Simulation summary

At the ωB97M-V//r2SCAN+rVV10 level, hexafluoroacetylacetone (enol) adsorbed on bare α-quartz SiO2(0001), closed by siloxane bridges (associative (non-dissociative) adsorption at 0.70 nm⁻²) (remark: not checked against measurements) shows an adsorption energy, defined as E(adsorbate/surface) − E(surface) − E(free adsorbate) of -0.60 eV.